First-principles data

Crystal & Space group & Method & Incompressibility [GPa] & measured \\
\hline
SnBi$_{6}$Sb$_{2}$Se & Imm2, No. 44 & r²SCAN+rVV10 & 36 & - \\
Ca$_{8}$Cr$_{3}$RhV$_{4}$O$_{24}$ & P-1, No. 2 & r²SCAN & 194 & - \\
MnInAlS$_{4}$ & I-4, No. 82 & r²SCAN & 39 & - \\
Ba$_{2}$SrC$_{6}$F$_{5}$ & P-6m2, No. 187 & r²SCAN & 109 & - \\
Mg5V6O10F2 & P4/mmm & r²SCAN+U & 158 & - \\
Y$_{2}$GaSi$_{2}$ & Immm, No. 71 & r²SCAN & 85 & - \\
Cu$_{2}$Ti$_{2}$GeO$_{8}$ & C2/m, No. 12 & r²SCAN+U & 145 & - \\
Sr$_{4}$Zn$_{4}$Sn$_{19}$ & I-43m, No. 217 & r²SCAN & 43 & - \\
TiGa$_{3}$ & I4/mmm, No. 139 & r²SCAN & 110 & - \\
3R-WSe$_{2}$ & - & r²SCAN+rVV10 & 51 & WSe2 (P63/mmc): bulk modulus 72 GPa \\
Na$_{4}$Cl & R-3m, No. 166 & r²SCAN & 10 & - \\
CuS & F-43m, No. 216 & r²SCAN & 93 & - \\
Li$_{6}$Mg$_{7}$Ni$_{12}$Ta$_{2}$O$_{27}$ & P-3m1, No. 164 & r²SCAN+U & 165 & - \\
δ-LiAlO$_{2}$ & - & r²SCAN & 171 & - \\
Ra$_{3}$Sn & Pnma, No. 62 & r²SCAN & 11 & - \\
SrErNiH$_{5}$ & P2$_{1}$/m, No. 11 & r²SCAN & 61 & - \\